Calculations on La4Lu [#71] with r2SCAN meta-GGA yield a formation energy of 0.04 eV/atom.
Calculations on AuBr2Se6 [#2] with r2SCAN meta-GGA yield a root-mean-square Fermi velocity of 2.41 10⁵ m/s and a ratio of the highest to the middle plasma frequency in r2SCAN of 2.1.
With r2SCAN+D4, we obtain for AuLiS [#70] a density-of-states mass of the electrons of 0.23 mₑ, an electrons' least distance to the next band, among the states near their edge of 0.72 eV, an electron mass in the lightest direction of 0.17 mₑ, an electron mass in the heaviest direction of 0.42 mₑ, an electrons' distance to the next band at their edge of 0.81 eV and a density-of-states mass of the holes of 1.40 mₑ.
With r2SCAN+rVV10, we obtain for Cs2F2HgI2 [#139] a net magnetic moment of 0.00 μB/atom.